{"compound": "CoNiGe", "space_group": "P6_3/mmc, #194", "method": "r²SCAN", "heat of formation [eV/atom]": -0.07}